Computed values

TiSiC₂ (P3m1, #156)
functional: GGA-PBE
hole mass (harmonic mean over directions): 1.685 m_e
shear modulus (Hill average): 77.60 GPa
Young's modulus (Hill average): 203.4 GPa
elastic constant C11: 327.9 GPa
elastic constant C12: 108.1 GPa

Mg3NP (Pnma)
functional: GGA-PBE
hole mass (harmonic mean over directions): 0.294 m_e
shear modulus (Hill average): 68.18 GPa
Young's modulus (Hill average): 163.1 GPa

ordered InSe₀.₅S₀.₅ (P3̄m1, #164)
functional: PBE+D3
hole mass (harmonic mean over directions): 0.175 m_e

Al₄AsPSb₂ (Cm, #8)
functional: revPBE+D3
hole mass (harmonic mean over directions): 0.232 m_e
energy of mixing from Al2AsSb and Al2PSb in the Cm structure: 1.814 meV/atom

In2GaSc3N6 (P31m)
functional: GGA-PBE
hole mass (harmonic mean over directions): 1.504 m_e

BiSbSe₂Te (R3m, #160), nanosheet, 1 layer
functional: r2SCAN+rVV10
hole mass (harmonic mean over directions): 0.480 m_e

Sn₂SiGeO₈ (P1, #1)
functional: GGA-PBE
remark: doubtful
hole mass (harmonic mean over directions): 4.687 m_e

GeSe, nanosheet
functional: PBEsol+SOC
hole mass (harmonic mean over directions): 0.213 m_e

SiGe₃N₄O₂ (P1, #1)
functional: PBE+D3(BJ)
remark: doubtful
hole mass (harmonic mean over directions): 2.696 m_e

In₃P₂As (Imm2, #44)
functional: PW91
remark: doubtful: the gap is so narrow that the bands may be inverted
hole mass (harmonic mean over directions): 0.049 m_e

AgCu₂Al₃O₆ (C2/m, #12)
functional: GGA-PBEsol
hole mass (harmonic mean over directions): 1.405 m_e

CrMoO₆ (Pmc2₁, #26)
functional: GGA-PBEsol
remark: doubtful
hole mass (harmonic mean over directions): 3.295 m_e

Sc₂AlInO₆ (R3, #146)
functional: GGA-PBE
hole mass (harmonic mean over directions): 1.647 m_e
shear modulus (Hill average): 78.01 GPa
Young's modulus (Hill average): 203.9 GPa
highest zone-centre vibration of the computed cell: 627.9 cm⁻¹
energy of mixing from ScInO3 and ScAlO3 in the R3c structure: 22.70 meV/atom
Poisson's ratio (Hill average): 0.307

AlGa₃Te₂Se₂ (P3m1, #156)
functional: PBE+D3(BJ)
hole mass (harmonic mean over directions): 0.185 m_e
shear modulus (Hill average): 17.70 GPa
Young's modulus (Hill average): 44.10 GPa
highest zone-centre vibration of the computed cell: 385.6 cm⁻¹
energy of mixing from Ga2TeSe and Al2TeSe in the P-6m2 structure: -15.07 meV/atom

Cd₆TeSSe₄ (Cm, #8)
functional: GLLB-SC
hole mass (harmonic mean over directions): 0.310 m_e

HfSnS₄ (Imma, #74)
functional: GGA-PBEsol
hole mass (harmonic mean over directions): 0.317 m_e

Mg₃SeO₆ (R3̄, #148)
functional: GGA-PBEsol
remark: doubtful
hole mass (harmonic mean over directions): 3.705 m_e

ordered Ge₁.₅Sn₁.₅N₄ (R3̄m, #166)
functional: PBE+D3(BJ)
remark: doubtful
hole mass (harmonic mean over directions): 1.134 m_e

Pb₃Cd₃SeS₂Te₃ (Cm, #8)
functional: GGA-PBE
remark: doubtful: the gap is so narrow that the bands may be inverted
hole mass (harmonic mean over directions): 0.467 m_e

Li₄H₈O₄I₂BrCl (Pm, #6)
functional: GGA-PBEsol
hole mass (harmonic mean over directions): 0.860 m_e
energy of mixing from Li4H8O4Br3Cl and Li4H8O4I3Cl in the Pm structure: 5.289 meV/atom

W₃MoS₆O₂ (Cm, #8)
functional: r²SCAN
hole mass (harmonic mean over directions): 0.681 m_e

B₂NP (R3m, #160)
functional: LAK
hole mass (harmonic mean over directions): 0.283 m_e

GeSiO4 (C2)
functional: GGA-PBE
remark: doubtful
hole mass (harmonic mean over directions): 4.814 m_e

NaBiCl4 (C2/m)
functional: GGA-PBEsol
remark: doubtful
hole mass (harmonic mean over directions): 2.133 m_e